formula; symmetry; case; method; remark; defect formation energy [eV]
Cd4Hg4S5Te3; #6; neutral vacant S site (site 4 of 5), 32-atom cell, μi = μi(pure element); optPBE-vdW; doubtful: it includes the strain energy of another functional's geometry; 0.9
Tl3FeCl5; Fmmm; neutral Tl vacancy (9-fold site), 36-atom cell, from the pure elements; PBEsol; -; 0.6
Hf3S4Se4Zr; #10; neutral Zr interstitial, 24-atom cell, μi = μi(pure element); HSE06+D3(BJ); doubtful: it includes the strain energy of another functional's geometry; -1.6
CdSeTe2Zn2; #21; neutral interstitial Li atom, 24-atom cell, μi = μi(pure element); r2SCAN; -; -0.2
BaGe3Mg4; #123; neutral vacant Ge site (8-fold site), 32-atom cell, μi = μi(pure element); BEEF-vdW; doubtful: it includes the strain energy of another functional's geometry; 2.1
As4Ga7P3; #160; neutral vacant Ga site (site 5 of 7), 42-atom cell, μi = μi(pure element); r2SCAN+D4; doubtful: it includes the strain energy of another functional's geometry; 4.8
Ba3O7Sc2; #139; neutral interstitial Li atom, 60-atom cell, μi = μi(pure element); r2SCAN+SOC; doubtful: a missing or small moment may come from starting with too little spin, or none; -2.4
Cd2SSe; #160; neutral Se on the S site (site 4 of 4), 48-atom cell, μi = μi(pure element); r2SCAN; -; 0.1
In6AlSb7; Imm2; neutral In vacancy (site 3 of 3), 28-atom cell, from the pure elements; r2SCAN; -; 2.9
CHf6N6Zr; #160; neutral vacant N site (site 3 of 6), 56-atom cell, μi = μi(pure element); PET-OMAD-S (machine-learned potential); -; 3.7
Au14MgMn; #123; neutral Mg on the Au site (site 2 of 5), 32-atom cell, μi = μi(pure element); PBEsol; -; -1.5
Al5Ni; #140; neutral Al on the Ni site, nickel-rich, 48 atoms/cell; LDA; doubtful: it includes the strain energy of another functional's geometry; 2.8
Hf2Se3Te; #10; neutral interstitial Li atom, 24-atom cell, μi = μi(pure element); vdW-DF-cx; doubtful: it includes the strain energy of another functional's geometry; -1.5
CoNbP; #157; neutral vacant Co site, 27-atom cell, μi = μi(pure element); r2SCAN; -; 1.0
WSSe; Pnma; neutral S vacancy, 24-atom cell, from the pure elements; N12; doubtful: it includes the strain energy of another functional's geometry; 3.4
AgAl8Ni6Pt; #65; neutral vacant Ni site (site 2 of 3), 32-atom cell, μi = μi(pure element); r2SCAN; -; 1.1
Al2Co2IrPtTi2; #115; neutral vacant Ir site, 32-atom cell, μi = μi(pure element); r2SCAN; doubtful; 3.3
As4Ca2MnPd3; #115; neutral Pd on the As site (site 2 of 3), 30-atom cell, μi = μi(pure element); SevenNet-0 (machine-learned potential); -; -0.5
Au3Cu5; Cmmm; neutral Cu vacancy (site 1 of 3), 32-atom cell, Cu-rich; PET-MAD-S 1.6 (machine-learned potential); -; 1.0
Ge8SiSn7; #8; neutral vacant Ge site (site 5 of 8), 48-atom cell, μi = μi(pure element); r2SCAN; doubtful: a label or description may not fit the structure that was computed; 0.5
CaMg2AsSb; P3m1; neutral Mg-on-Ca antisite, 45-atom cell, from the pure elements; PET-MAD-S 1.6 (machine-learned potential); -; 2.1
Pt5W; #65; neutral vacant Pt site (site 2 of 3), platinum-rich, 36 atoms/cell; r2SCAN; -; 1.1
In5MgNi; #123; neutral vacant Ni site, 28-atom cell, μi = μi(pure element); LDA; doubtful: it includes the strain energy of another functional's geometry; 0.3
MoO4Zr; #65; neutral vacant Zr site, 24-atom cell, μi = μi(pure element); PBEsol; -; 5.9
Ca3CuO6Rh; #15; neutral O interstitial, 44-atom cell, μi = μi(pure element); PBEsol; -; 0.9
AgGa7; #225; neutral interstitial H atom, silver-rich, 32 atoms/cell; LDA; doubtful: it includes the strain energy of another functional's geometry; 0.5
Al2Te2ClBr; Cm; neutral Al vacancy (next to 1 Br), 36-atom cell, from the pure elements; rVV10; doubtful; 3.1
BeCdS4Zn2; #8; neutral vacant S site (site 6 of 8), 32-atom cell, μi = μi(pure element); HSE06; doubtful: it includes the strain energy of another functional's geometry; 3.3
Al2InNP2; #44; neutral vacant P site, 30-atom cell, μi = μi(pure element); HSE06; doubtful: it includes the strain energy of another functional's geometry; 3.8
AgLa2Pt3Si4; #115; neutral Si on the Pt site (5-fold site), 40-atom cell, μi = μi(pure element); PBEsol; -; 1.7
Sr3Ca2Sb3; P63/mcm; neutral O interstitial, 32-atom cell, from the pure elements; r2SCAN; -; -5.4
C4Cr2MoW; #25; neutral Mo on the W site, 32-atom cell, μi = μi(pure element); r2SCAN+rVV10; -; 0.0